{"formula": "C40 chromium disilicide", "case": "(10-10) face, terminated by a half layer of Cr, with 2 Si beneath, from the bulk band edges", "xc": "HSE06", "electron affinity (EA) [eV]": 2.79}
{"formula": "C18H12F4MnN2O6", "sg": "P-1", "case": "(10-1) surface, ending in H over CN (out of CNF), CH (out of CH2O2F), CH, C, C (out of CH) and 2 H, from the bulk band edges", "xc": "r2SCAN+rVV10", "electron affinity (EA) [eV]": 3.53}
{"formula": "tellurium trioxide", "sg": "Pnna, No. 52", "case": "(001) face, terminated by a half layer of O, with Te beneath, from the bulk band edges", "xc": "r2SCAN", "electron affinity (EA) [eV]": 7.94}
{"formula": "simmonsite (AlLiNa2F6)", "case": "(001) face, terminated by 2 F, with LiAl beneath, from the bulk band edges", "xc": "HSE06", "electron affinity (EA) [eV]": 0.28}
{"formula": "WRb2Br6", "sg": "C2/m, No. 12", "case": "(110) face, RbBr3-terminated, with W beneath, from the bulk band edges", "xc": "HSE06", "electron affinity (EA) [eV]": 4.55}
{"formula": "MoCaSr2O6", "sg": "Pmmn, No. 59", "case": "(100) face, O-terminated, with O beneath, from the bulk band edges", "xc": "HSE06", "electron affinity (EA) [eV]": 3.43}
{"formula": "ZnSO4·H2O", "sg": "C2/c", "case": "(010) surface, ending in 2 O over 2 H, from the bulk band edges", "xc": "r2SCAN", "electron affinity (EA) [eV]": 3.26}
{"formula": "SiSeS", "sg": "Ima2, No. 46", "case": "(010) face, Se-terminated, with S beneath, from the bulk band edges", "xc": "HSE06", "electron affinity (EA) [eV]": 3.32}
{"formula": "Na2(NH3)2B12H12", "sg": "P-3m1", "case": "(01-11) surface, ending in half a plane of H over half a plane of H and H2B, from the bulk band edges", "xc": "HSE06", "electron affinity (EA) [eV]": 1.37}
{"formula": "TiSn4O10", "sg": "P-1", "case": "(112) surface, ending in 5 O over Ti2Sn8O10, from the bulk band edges", "xc": "HSE06", "electron affinity (EA) [eV]": 4.97}
{"formula": "ordered AlSb0.25As0.75", "sg": "P-43m, No. 215", "case": "(100) face, terminated by a half layer of Al, with 2 As beneath, from the bulk band edges", "xc": "HSE06", "electron affinity (EA) [eV]": 4.49}
{"formula": "KNa2BN2", "sg": "I4/mmm", "case": "(100) surface, ending in KNa2BN2 over KNa2BN2, from the bulk band edges", "xc": "r2SCAN", "electron affinity (EA) [eV]": -0.07}
{"formula": "AgO", "sg": "P21/c", "case": "(111) surface, ending in O over 2 Ag, from the bulk band edges", "xc": "HSE06", "electron affinity (EA) [eV]": 5.91}
{"formula": "IrMgF6", "sg": "R-3, No. 148", "case": "(10-11) face, terminated by a half layer of Mg, with F beneath, from the bulk band edges", "xc": "HSE06", "electron affinity (EA) [eV]": 6.73}
{"formula": "GaCuGeTe4", "sg": "I-4, No. 82", "case": "(001) face, terminated by 2 Te, with CuGe beneath, from the bulk band edges", "xc": "r2SCAN+rVV10", "electron affinity (EA) [eV]": 4.69}
{"formula": "CuY3SiS7", "sg": "P6_3, No. 173", "case": "(10-10) face, S-terminated, with S and Y beneath, from the bulk band edges", "xc": "r2SCAN", "electron affinity (EA) [eV]": 3.78}
{"formula": "SrZnCr2O8", "sg": "R-3", "case": "(11-212) surface, ending in 2 O (out of SrZnCr2O8) over SrZnCr2O6 (out of SrZnCr2O8) and SrZnCr2O8, from the bulk band edges", "xc": "HSE06", "electron affinity (EA) [eV]": 4.95}
{"formula": "In2Cs3Br9", "sg": "P6_3/mmc, No. 194", "case": "(10-11) face, terminated by Br (out of CsBr), with Cs (out of CsBr) and Cs2Br6 beneath, from the bulk band edges", "xc": "r2SCAN+rVV10", "electron affinity (EA) [eV]": 3.73}
{"formula": "Sc3WO7", "sg": "C2221", "case": "(001) surface, ending in Sc2O3 over 2 O, from the bulk band edges", "xc": "r2SCAN+U", "electron affinity (EA) [eV]": 2.22}
{"formula": "SrCuPS4", "sg": "I-4", "case": "(112) surface, ending in S over SrCuP, from the bulk band edges", "xc": "r2SCAN+rVV10", "electron affinity (EA) [eV]": 3.39}
{"formula": "YBO2Te", "sg": "Cmc2_1, No. 36", "case": "(100) face, YBO2Te-terminated, with YBO2Te beneath, from the bulk band edges", "xc": "HSE06", "electron affinity (EA) [eV]": 2.44}
{"formula": "HgAg2GeTe4", "sg": "I-4, No. 82", "case": "(112) face, terminated by 3 Te, with Ag2HgGe beneath, from the bulk band edges", "xc": "HSE06", "electron affinity (EA) [eV]": 4.96}
{"formula": "CaMgGe", "sg": "Pnma", "case": "(001) surface, ending in Ca over Ge, from the bulk band edges", "xc": "r2SCAN", "electron affinity (EA) [eV]": 2.21}
{"formula": "Ga2In6PtO8", "sg": "Fm-3m, No. 225", "case": "(110) face, terminated by a half layer of In, with 2 O beneath, from the bulk band edges", "xc": "r2SCAN", "electron affinity (EA) [eV]": 3.73}